Calculated properties

| compound | space group | case | theory | remark | result |
|---|---|---|---|---|---|
| baddeleyite-type hafnia | - | chromium-for-hafnium substitution (Cr_Hf), charge 0, spin 1, about C1 symmetry, nucleus: O with 1 Cr at 1.81 Å and 2 Hf at 2.21 to 2.23 Å, 1.81 Å from the atom with the most spin | HSE | the sign means little, as η is near 1 | eQV_zz/h at the ¹⁷O nucleus -3.33 MHz; asymmetry of the EFG tensor 0.92 |
| Cl on O's site in amorphous In-Ga-Zn oxide (In:Ga:Zn = 2:1:2) | - | at an O site originally bonded to Zn at 2.01 Å, In at 2.08 Å, In at 2.19 Å, In at 2.24 Å, Fermi level at the conduction band minimum, against ½Cl2 and ½O2 | HISS | a learned potential made the glass; not checked against measurements; one site in one model; the ion has left its site, so it's more like an interstitial near a neutral vacancy | defect formation energy, q = -1 2.88 eV |
| SiHF3 adsorbed on Si-terminated NiSi2(111) | - | - | r2SCAN+rVV10//rev-vdW-DF2 | the same calculation in rev-vdW-DF2 missed its lab check | E_ads (negative if bound) -0.23 eV; E_form (ref. HF(g), SiH₄(g), H₂(g)) -4.38 eV |
| alpha-quartz silicon dioxide | No. 154 | carbon interstitial (Cᵢ), defect charge -2, C1 point symmetry | PBEsol at r2SCAN's lattice | - | length of the defect's C-O bond 1.439 Å |
| gas-phase bond fission of ZnHI yielding ZnH + I | - | - | ωB97M-V//ωB97X-D3(BJ) | not checked against measurements | 0 K bond dissociation energy 3.36 eV |
| (1̄11) crystal plane of beta-phase ZrF₄, as a surface | - | reaction Zr* + 4 F* + 4 Hhfac(g) → Zr vacancy + Zr(hfac)4(g) + 4 HF(g) at a top Zr atom (originally bonded to 6 F), 1.80 nm² slab cell | ωB97M-V//r2SCAN+rVV10 | r2SCAN+rVV10 missed its lab check on which materials etch | energy of the overall reaction per atom removed 1.95 eV |
| wurtzite GaN | P63mc | O on N's site next to a vacancy of Ga, charge +1, spin 3/2, about Cs symmetry, nucleus: O with 3 Ga at 1.91 to 1.92 Å, part of the defect, 3.57 Å from the atom with the most spin | DD-PBE0 on HSE06 geometries | a state with opposed spins is lower; the ground state is unsure | ¹⁷O A_iso -0.84 MHz; b(¹⁷O) in A∥ = a + 2b -0.77 MHz; eQV_zz/h at the ¹⁷O nucleus 5.10 MHz; net spin within the atom's Voronoi cell 0.016 electrons |
| B_Nb in NbSi₂(101̄2) (Si-terminated, site depth 4.1 Å) | - | optimized geometry has B off its nominal site | rev-vdW-DF2 | metastable, as the impurity lies lower away from the site | h_B above the clean-surface top atomic plane -3.70 Å; off-center displacement of B 1.29 Å; B–Si nearest-neighbour distance 2.01 Å; B–Nb nearest-neighbour distance 2.38 Å; Bader charge of the boron atom -0.97 e; maximum host-atom displacement 0.42 Å |
| CH₃C(C)C(CH₃)CHO/Ru(101̄5) | - | - | rev-vdW-DF2 | - | net QTAIM charge on the adsorbate -1.01 e; work function change upon adsorption at one adsorbate per 1.35 nm² -0.38 eV; ω_max of the adsorbate (harmonic) 3041 cm-1 |
| amorphous In-Ga-Zn oxide (In:Ga:Zn = 1:3:2) | - | O atom (bonded to 1 In and 2 Ga; 2.93 Å from the defect) at an O vacancy holding one H (charge +1; as H on metal; the missing O was bonded to 1 In, 1 Ga and 1 Zn; nearest metals Zn at 1.8 Å, In at 2.2 Å, Ga at 2.7 Å, Zn at 3.3 Å and Zn at 3.7 Å) | LAK on r2SCAN geometries | such values missed their lab check; a learned potential made the glass | ¹⁷O quadrupole coupling constant (C_Q) 4.48 MHz |
| a-In–Ga–Zn–O with cation ratio In:Ga:Zn = 2:1:3 | - | O vacancy holding one H (charge 0; as H on metal; the missing O was bonded to 2 In, 1 Ga and 1 Zn; nearest metals Zn at 2.1 Å, In at 2.2 Å, In at 2.2 Å, Ga at 2.2 Å and Zn at 3.4 Å) | r²SCAN | not checked against measurements; a learned potential made the glass; this form is never the stable one in HSE06 | standard deviation of the complete electron paramagnetic resonance line shape from hyperfine coupling to indium, gallium and hydrogen nuclei 141.8 mT; residual In, Ga and H hyperfine-induced ESR width without the dominant nucleus (SD of the full spectrum about its centre) 39.1 mT; spin delocalization (participation ratio, fraction of the ~160-atom cell) 0.060 |
| zinc-blende Ge₀.₅Si₀.₅ | No. 216 | magnesium-for-germanium substitution (Mg_Ge) | r2SCAN with HSE06 band edges | - | lowest stable charge state -2 e |
| hydrogen-terminated Si(111) surface with one H atom bonded to each topmost Si | - | reaction Si-H* + SiCl4 → Si-SiCl3* + HCl (ligand exchange on a hydrogen-ended surface), A_cell = 1.15 nm² | transition-state theory on HSE06-D3(BJ)//r2SCAN+rVV10 | not checked against measurements | log10 of the gas-surface reaction rate per available site (s⁻¹) at a reactant partial pressure of 1 Torr and 100 °C -28.0; log10 of the gas-surface reaction rate per available site (s⁻¹) at a reactant partial pressure of 1 Torr and 200 °C -21.6; log10 of the gas-surface reaction rate per available site (s⁻¹) at a reactant partial pressure of 1 Torr and 300 °C -17.4; log10 of the gas-surface reaction rate per available site (s⁻¹) at a reactant partial pressure of 1 Torr and 400 °C -14.4; lg(k/s⁻¹) for passage over the barrier from the adsorbed state at 100 °C -21.9; lg(k/s⁻¹) for passage over the barrier from the adsorbed state at 200 °C -14.5 |
| alpha-Al2O3 | R-3c | interstitial Na | DD-RSH-CAM | - | nearest-neighbor Na-O distance (charge state +1) 2.02 Å; nearest-neighbor Na-O distance (charge state 0) 2.08 Å |
| gas-phase reaction TiCl3(acac) → TiCl3 + acac | - | acac: acetylacetonato | r2SCAN-D4//PBE0-D3(BJ) | not checked against measurements | DH_298 (bond dissociation enthalpy) 392.8 kJ/mol |
| 4H-SiC | P63mc | O on C's site next to P on Si's site, in its lowest form at each charge | DD-r2SCAN | the pair may not be bound; not checked against measurements | (3+/2+) CTL above the VBM 0.27 eV; pressure derivative of the (+3/+2) level position above the valence-band maximum 7 meV/GPa; pressure coefficient of EC − ε(+3/+2) -4 meV/GPa |